DFT results

When YIr2GaB in No. 63 is calculated with r²SCAN, the average atomic basin volume of yttrium from Bader analysis is 14.8 Å³, the average atomic basin volume of iridium from Bader analysis is 22.3 Å³, the average atomic basin volume of gallium from Bader analysis is 12.7 Å³ and the average atomic basin volume of boron from Bader analysis is 9.4 Å³.
We ran r²SCAN on RbLu(SeO4)2 in No. 12 and found that its effective mass of electrons along the crystallographic b axis is 0.51 m_e, its electron effective mass along a direction 7° from [100] is 0.62 m_e and its electron effective mass in a direction tilted 7 degrees from the perpendicular to the ab plane is 0.74 m_e.
We ran r²SCAN on Ba2AgRuO6 in No. 59 and found that its mass density is 6.75 g/cm3.
We ran r²SCAN on PtCuAu2 in P4/mmm and found that its average atomic basin volume of platinum from Bader analysis is 17.4 Å³, its average atomic basin volume of copper from Bader analysis is 10.9 Å³ and its average atomic basin volume of gold from Bader analysis is 16.9 Å³.
We ran r²SCAN+rVV10 shifted to the HSE06 gap on BaCuScTe3 in No. 11 and found that its calculated absorption edge offset above Eg is 0.71 eV, its E_onset (direct absorption, α = 10/μm) is 2.15 eV, its direct absorption coefficient at 589 nm is 6.9 per μm and its ideal PCE at 0.5 μm absorber thickness (direct transitions only) is 15.7 %.
When KLiPaS3 in No. 63 is calculated with r²SCAN, the electron effective mass along a is 4.8 m_e, the electron m* (∥ c) is 7.6 m_e and the effective mass of electrons along the crystallographic b axis is 22 m_e.
When Rb2GdF5 in No. 62 is calculated with r²SCAN, the calculated VBM–CBM gap is 6.33 eV.
We ran r²SCAN on Ti3Ni7 in C2/m and found that its mean net atomic charge of Ti from Bader analysis is 1.41 e and its mean net atomic charge of Ni from Bader analysis is -0.60 e.
We ran r²SCAN on Y2Ge5 in No. 59 and found that its reflectivity for light of wavelength 450 nm is 51 %, its reflectivity for light of wavelength 550 nm is 58 %, its reflectivity for light of wavelength 633 nm is 62 % and its reflectivity for light of wavelength 650 nm is 62 %.
When NiPdAu in Cmcm is calculated with r²SCAN, the Fermi-level density of states g(EF) in the presence of SOC is 0.55 per eV per atom.
When Ba2PtAuAs2 in No. 187 is calculated with r²SCAN+rVV10 (remark: metallic, and in good metals electrons carry most of the heat), the bulk modulus divided by modulus of rigidity is 2.03, the longitudinal acoustic velocity is 3.66 km s⁻¹, the transverse wave speed cT is 2.00 km s⁻¹, the mean sound velocity vm is 2.23 km s⁻¹, the Debye temperature is 223 K and the theoretical minimum κL is 0.48 W/m-K.
When CsCl-type CsAu is calculated with r²SCAN shifted to the HSE06 gap+SOC, the direct absorption coefficient at 589 nm is 6.3 per μm and the ideal PCE at 0.5 μm absorber thickness (direct transitions only) is 19.9 %.